Simulation summary

When Mn6PbGeC2 (#123) is calculated with PBE (remark: doubtful: the average over energy may be far from the value at the Fermi level itself, and can even change the other way), the density of states N(E) averaged over approximately EF ± 0.2 eV is 0.818 states/eV per atom and the spin polarisation near the Fermi level is -43.65 %.
When TaSiC2 (P3m1) is calculated with PBE, the density of states N(E) averaged over approximately EF ± 0.2 eV is 0.209 states/eV per atom.
When MgHfZr2 (#25) (at 2 GPa) is calculated with PBEsol, the density of states N(E) averaged over approximately EF ± 0.2 eV is 1.105 states/eV per atom.
When VNbCP (P-6m2) is calculated with PBEsol, the density of states N(E) averaged over approximately EF ± 0.2 eV is 0.393 states/eV per atom.
When a sheet of NbSnS2Se2 (lattice parameters set to VSnS2Se2 values) is calculated with LDA, the density of states N(E) averaged over approximately EF ± 0.2 eV is 0.384 states/eV per atom.
We ran LAK on La2Co2I (#187) and found that its density of states N(E) averaged over approximately EF ± 0.2 eV is 0.665 states/eV per atom.
We ran rSCAN on RuCoH3 (#63) and found that its density of states N(E) averaged over approximately EF ± 0.2 eV is 0.514 states/eV per atom, its spin polarisation near the Fermi level is -65.05 % and its maximum spin magnetic moment on a single atom is 1.580 μ_B.
We ran PBE on BaRhAgAs2 (#119) ((001) biaxial strain, ε = +1.5%) and found that its density of states N(E) averaged over approximately EF ± 0.2 eV is 0.661 states/eV per atom, its strain-induced change in total energy is 0.682 meV/atom and its average of the two in-plane principal stresses (tension taken as positive) is 0.732 GPa.
When GaB3As2Sb2 (#156) (+1.6% strain along the [0001] axis, no transverse cell relaxation) is calculated with PBEsol, the density of states N(E) averaged over approximately EF ± 0.2 eV is 0.058 states/eV per atom, the strain-induced change in total energy is 3.499 meV/atom and the tension-positive uniaxial stress is 3.866 GPa.
When ScAlAs2 (#141) is calculated with PBEsol, the density of states N(E) averaged over approximately EF ± 0.2 eV is 0.198 states/eV per atom and the energy relative to the P4/mmm phase is 21.30 meV/atom.
When TaRuIrCo (#47) (+1.6% strain along the [100] axis, no transverse cell relaxation) is calculated with MS2, the density of states N(E) averaged over approximately EF ± 0.2 eV is 0.740 states/eV per atom and the Fermi velocity averaged over the Fermi surface is 4.052 10⁵ m/s.
When Ba2N (#166) is calculated with WC, the density of states N(E) averaged over approximately EF ± 0.2 eV is 0.668 states/eV per atom and the Fermi velocity averaged over the Fermi surface is 2.806 10⁵ m/s.
When rock-salt NbC is calculated with r2SCAN, the density of states N(E) averaged over approximately EF ± 0.2 eV is 0.355 states/eV per atom.
We ran PBEsol on ReTaAs3 (Cm) (+2% biaxial strain in the (100) plane) and found that its density of states N(E) averaged over approximately EF ± 0.2 eV is 0.380 states/eV per atom, its strain-induced change in total energy is 11.94 meV/atom and its average of the two in-plane principal stresses (tension taken as positive) is 5.381 GPa.
We ran LDA on TiTaO4 (#119) and found that its density of states N(E) averaged over approximately EF ± 0.2 eV is 0.704 states/eV per atom, its spin polarisation near the Fermi level is 85.53 % and its maximum spin magnetic moment on a single atom is 0.626 μ_B.
We ran PBEsol on a sheet of NbW3Se8 (lattice parameters set to NbW3S8 values) and found that its density of states N(E) averaged over approximately EF ± 0.2 eV is 0.432 states/eV per atom.
When TiTaMo4 (#38) (+2.4% strain along the [001] axis, no transverse cell relaxation) is calculated with AM05, the density of states N(E) averaged over approximately EF ± 0.2 eV is 0.679 states/eV per atom.
When InBP2 (#156) is calculated with PBE, the density of states N(E) averaged over approximately EF ± 0.2 eV is 0.104 states/eV per atom, the shear modulus (VRH average) is 42.52 GPa, the VRH Young's modulus is 108.4 GPa, the stiffness matrix element C11 is 117.7 GPa, the stiffness matrix element C12 is 47.42 GPa and the stiffness matrix element C13 is 45.08 GPa.
We ran r2SCAN on Pd2GeSi (#26) and found that its density of states N(E) averaged over approximately EF ± 0.2 eV is 0.279 states/eV per atom.
When Ge2Si (I4/mmm) is calculated with PBE+SOC, the density of states N(E) averaged over approximately EF ± 0.2 eV is 0.432 states/eV per atom and the Fermi velocity averaged over the Fermi surface is 11.98 10⁵ m/s.
When Ge2Ga2Te5 (P-3m1) (+1.2% biaxial strain in the (0001) plane) is calculated with rVV10 (remark: doubtful: the k-mesh, or the interpolation on it, may be too coarse), the density of states N(E) averaged over approximately EF ± 0.2 eV is 0.451 states/eV per atom.
We ran SCAN on Sr2TiNbO6 (#123) and found that its density of states N(E) averaged over approximately EF ± 0.2 eV is 0.193 states/eV per atom.
We ran SCAN on Hf2Nb2CN3 (#6) ((001) biaxial strain, ε = +1.5%) and found that its density of states N(E) averaged over approximately EF ± 0.2 eV is 0.259 states/eV per atom.
We ran r2SCAN on Cu2In3Sn (#38) (at 1.5 GPa) and found that its density of states N(E) averaged over approximately EF ± 0.2 eV is 0.354 states/eV per atom.
We ran PBE on HfMoN2 (#164) (remark: doubtful: the k-mesh, or the interpolation on it, may be too coarse) and found that its density of states N(E) averaged over approximately EF ± 0.2 eV is 0.283 states/eV per atom and its Fermi velocity averaged over the Fermi surface is 3.465 10⁵ m/s.
We ran PBE on ZrNbCN (#160) (lattice parameters set to TiNbCN values) and found that its density of states N(E) averaged over approximately EF ± 0.2 eV is 0.285 states/eV per atom and its Fermi velocity averaged over the Fermi surface is 7.610 10⁵ m/s.
We ran LDA on zinc-blende SnGe ((001) biaxial strain, ε = -1.5%) and found that its density of states N(E) averaged over approximately EF ± 0.2 eV is 0.018 states/eV per atom, its strain-induced change in total energy is 3.883 meV/atom and its average of the two in-plane principal stresses (tension taken as positive) is -1.570 GPa.
When AuCr2RuO4 (C2/m) is calculated with r2SCAN (remark: not the ground state), the density of states N(E) averaged over approximately EF ± 0.2 eV is 0.301 states/eV per atom, the spin polarisation near the Fermi level is -25.56 % and the maximum spin magnetic moment on a single atom is 2.900 μ_B.
When WRu (#187) is calculated with PBE, the density of states N(E) averaged over approximately EF ± 0.2 eV is 0.792 states/eV per atom and the Fermi velocity averaged over the Fermi surface is 5.155 10⁵ m/s.
We ran PBEsol on Sb2B3N5 (#160) (at 2.5 GPa) and found that its density of states N(E) averaged over approximately EF ± 0.2 eV is 0.264 states/eV per atom.
When 1T-PtSe2 (#164) ((0001) biaxial strain, ε = +1%) is calculated with PBE+D3(BJ), the density of states N(E) averaged over approximately EF ± 0.2 eV is 0.245 states/eV per atom and the Fermi velocity averaged over the Fermi surface is 4.857 10⁵ m/s.
When orthorhombic NiGe (Pnma) (+3% biaxial strain in the (001) plane, other dimensions held) is calculated with r2SCAN, the density of states N(E) averaged over approximately EF ± 0.2 eV is 0.287 states/eV per atom.